Calculations on the unimolecular decomposition of HSCH2CH2SH to 2 CH2SH in the gas phase (parent molecule: 1,2-ethanedithiol) with CCSD(T)//ωB97X-D3(BJ) (remark: not checked against measurements) yield a bond dissociation energy at 0 K of 3.30 eV.

Calculations on the reaction MoCl2Br2(g) → MoCl2Br(g) + Br(g) with ωB97M-V//ωB97X-D3(BJ) (remark: not checked against measurements) yield a bond dissociation energy at 0 K of 2.63 eV.

With PBE0-D3(BJ)//ωB97X-D3(BJ), we obtain for the gas-phase dissociation Mg(NH2)(OiPr) → Mg(OiPr) + NH2 (remark: not checked against measurements) a bond dissociation energy at 0 K of 3.32 eV.

With PBE0-D3(BJ)//ωB97X-D3(BJ), we obtain for the reaction IF7(g) → IF6(g) + F(g) (remark: not checked against measurements) a bond dissociation energy at 0 K of 1.24 eV.

Calculations on the gas-phase dissociation SiMe(SiH3) → Si(SiH3) + CH3 with r2SCAN-D4//ωB97X-D3(BJ) (remark: not checked against measurements) yield a bond dissociation energy at 0 K of 2.82 eV.

With r2SCAN-D4//ωB97X-D3(BJ), we obtain for the Ir(CO) + N2 dissociation channel of the isolated Ir(CO)(N2) molecule (remark: not checked against measurements) a bond dissociation energy at 0 K of 1.30 eV.

With r2SCAN-D4//ωB97X-D3(BJ), we obtain for the gas-phase dissociation Li(dmae) → Li + dmae (dmae: 2-dimethylaminoethoxo) (remark: not checked against measurements) a bond dissociation energy at 0 K of 3.80 eV.

Calculations on the reaction CHFBr2(g) → CHFBr(g) + Br(g) with PBE0-D3(BJ)//ωB97X-D3(BJ) (remark: not checked against measurements) yield a bond dissociation energy at 0 K of 2.71 eV.

With B2GP-PLYP-D3(BJ)//ωB97X-D3(BJ), we obtain for the reaction SiH2Br(g) → SiHBr(g) + H(g) (remark: not checked against measurements) a bond dissociation energy at 0 K of 2.50 eV.

With PBE0-D3(BJ)//ωB97X-D3(BJ), we obtain for the gas-phase dissociation Pt(cod) → Pt + cod (cod: 1,5-cyclooctadiene) (remark: not checked against measurements; a ground state's spin is unsure) a bond dissociation energy at 0 K of 2.52 eV.

Calculations on the gas-phase dissociation AuMe(PH3) → Au(PH3) + CH3 with r2SCAN-D4//ωB97X-D3(BJ) (remark: not checked against measurements) yield a bond dissociation energy at 0 K of 3.04 eV.

Calculations on the Al(OAc)2 + OAc dissociation channel of the isolated Al(OAc)3 molecule with r2SCAN-D4//ωB97X-D3(BJ) (remark: not checked against measurements) yield a bond dissociation energy at 0 K of 5.60 eV.